gaseous Fe(acnac)3 (acnac: 4-methylamino-3-penten-2-onato) was studied in PBE0-D3(BJ) (remark: a ground state's spin is unsure), where its shortest Fe-N distance (centre to ligand) equals 1.945 Å, its longest Fe-N distance (centre to ligand) equals 1.988 Å, its shortest Fe-O distance (centre to ligand) equals 1.894 Å, its longest Fe-O distance (centre to ligand) equals 1.904 Å, its intrinsic atomic orbital charge on the central Fe equals 1.28 e and its Bader charge on the central Fe equals 1.58 e.

Within GGA-PBEsol, Co-substituted polar orthorhombic HfO₂ with Co on 3.12% of cation sites and 1.56% of the O sites vacant to compensate it (stress-free, one Hf₃₁CoO₆₃ SQS, most favourable unconstrained ferroelectric reversal path identified in a cell of 32 f.u.) (remark: not checked against measurements) is found to have a switching barrier of 56.2 meV per formula unit.

Within r2SCAN-D4//ωB97X-D3(BJ), the gas-phase dissociative electron attachment e⁻ + CrOCl → CrCl⁻ + O (remark: not checked against measurements; a ground state's spin is unsure) is found to have a thermochemical threshold energy at 0 K of 4.05 eV.

An O atom (of a hydroxyl; neighbours In at 2.07 Å (which has 5 O), In at 2.16 Å (6 O); H at 0.999 Å; 1.0 Å from the defect) at interstitial H (charge +1; as a hydroxyl; nearest metals In at 2.7 Å, In at 2.8 Å, In at 2.9 Å, In at 3.0 Å and In at 3.1 Å) in amorphous indium gallium zinc oxide with an atomic ratio of In:Ga:Zn = 4:1:1 was studied in r2SCAN with a full core hole (remark: such values missed their lab check; a learned potential made the glass; includes a lasting rearrangement of the glass), where its shift of the onset of the O K-edge absorption (relative to the same atom without the defect) equals 2.31 eV and its shift of the centroid of the O K-edge absorption (relative to the same atom without the defect) equals 1.27 eV.

HfCl4 adsorbed on m-ZrO₂(1̄11) hydroxylated with 4.5 bridging OH nm⁻² (at a gas pressure of 10 Pa, in a 1.33 nm² simulation cell) was studied in transition-state theory on optB88-vdW//r2SCAN+rVV10 (remark: not checked against measurements; includes a rearrangement of the surface), where its log10 of the equilibrium fractional coverage by the intact molecule, ignoring reactions (250 °C) equals 0.0.

gaseous Zn(NMe2)2 (name: bis(dimethylamido)zinc) was studied in r2SCAN-D4//ωB97X-D3(BJ) (remark: not checked against measurements; the ion is at best metastable), where its adiabatic electron affinity equals 0.14 eV and its anion vertical detachment energy equals 1.16 eV.

Within PBE0-D3(BJ)//ωB97X-D3(BJ), the gas-phase dissociative ionization e⁻ + SnH3(vinyl) → SnH2(vinyl) + H⁺ + 2 e⁻ (remark: not checked against measurements) is found to have a thermochemical threshold energy at 0 K of 16.70 eV.

a free-standing (100) film of 6 cation layers cut from monoclinic (P21/c) Hf0.5Zr0.5O2 (Hf and Zr in alternate planes, with 2 × (O added as a peroxide) on each face per 27 Å² cell) was studied in r2SCAN+rVV10 (remark: not checked against measurements; rough), where its energy of a triplet state above the singlet equals 3.2 eV.

Within r²SCAN, Hᵢ-Nb_Hf in monoclinic HfO₂ (P2₁/c, No. 14) (charge +1, C1 symmetry, local vibrational mode: the highest of 2, mainly a stretch of O-H) is found to have a harmonic wavenumber of 3449 cm-1, a harmonic wavenumber (D in place of the defect's H) of 2509 cm-1 and a harmonic wavenumber (¹⁸O in place of ¹⁶O at an O 0.98 Å from the defect's H) of 3438 cm-1.

Ba_Si in 3C-SiC (1 × 10^20 defects per cm^3, each with charge +2 and 4 unpaired electrons, no phonon scattering by free carriers) was studied in r2SCAN + T-matrix and Boltzmann transport (remark: this method missed its lab check on dopants that give free carriers; leaves out scattering by the defect's spin or reorientation), where its mean phonon-defect scattering rate from the mass change alone (2 THz) equals 1.4 ns⁻¹, its mean phonon-defect scattering rate from the mass change alone (3 THz) equals 12 ns⁻¹, its mean phonon-defect scattering rate from the mass change alone (4 THz) equals 110 ns⁻¹, its mean phonon-defect scattering rate from the mass change alone (6 THz) equals 240 ns⁻¹, its mean phonon-defect scattering rate from the mass change alone (8 THz) equals 75 ns⁻¹ and its mean phonon-defect scattering rate from the mass change alone (12 THz) equals 60 ns⁻¹.

Within RPBE-D3//r2SCAN+rVV10, TiI4 adsorbed on amorphous SiO2 with 4.1 OH per nm² (coverage 0.69 per nm², intact) (remark: the same calculation in r2SCAN+rVV10 missed its lab check; one small patch, and a learned potential made the glass; the surface is metastable, as it has a lower form) is found to have an adsorption energy (negative if bound) of -0.54 eV.

Within detailed balance with unit sticking on optB88-vdW//rev-vdW-DF2, AlHI2 adsorbed on Al-terminated RuAl(100) (remark: the same calculation in rev-vdW-DF2 missed its lab check on binding energies) is found to have a log10 of the desorption rate constant in s⁻¹ (200 °C) of -11.1, a log10 of the desorption rate constant in s⁻¹ (300 °C) of -6.1 and a log10 of the desorption rate constant in s⁻¹ (400 °C) of -2.6.